First-principles data

methyl-terminated amorphous SiO₂ with residual OH (2.8 Si-CH₃ and 1.4 OH per nm²), a model of SiOCH, Hf(NO3)4 adsorbed, 1.45 nm² periodic slab, gas held at 10 Pa by transition-state theory on rev-vdW-DF2//r2SCAN+rVV10 (remark: not checked against measurements; one patch of a glass that a learned potential made; the slab may have a lower form) → log10 of the equilibrium fractional coverage by the intact molecule, ignoring reactions (250 °C) -8.5